## wurtzite AlN with Be on 16.7% of the cation sites and Si on 16.7% of the cation sites, stress-free, one quasi-random Al32Be8Si8N48 cell
r²SCAN+rVV10 results
mean Born effective charge of Al (perpendicular to c): 2.56 e
mean Born effective charge of Al (along c): 2.73 e
mean Born effective charge of Be (perpendicular to c): 1.80 e
mean Born effective charge of Be (along c): 1.84 e
mean Born effective charge of Si (perpendicular to c): 3.08 e
mean Born effective charge of Si (along c): 3.23 e

## wurtzite AlN doped with 16.7% B on the cation sites, film orientation (0001), -1% biaxial strain, Al₄₀B₈N₄₈ simulation cell, one quasi-random structure
r²SCAN+rVV10 results
mean Born effective charge of Al (perpendicular to c): 2.54 e
mean Born effective charge of Al (along c): 2.70 e
mean Born effective charge of B (perpendicular to c): 2.29 e
mean Born effective charge of B (along c): 2.35 e
mean Born effective charge of N (perpendicular to c): -2.50 e
mean Born effective charge of N (along c): -2.64 e